With DFT (r2SCAN), we obtain for CoMo$_{2}$N$_{3}$ [P$\bar{3}$1m] a magnetic moment per atom of 0.00 μ_B/atom.
Calculations on BAsO$_{4}$ (boron arsenate) [C222$_{1}$] with hybrid DFT (HSE06) yield a magnetic moment per atom of 0.00 μ_B/atom.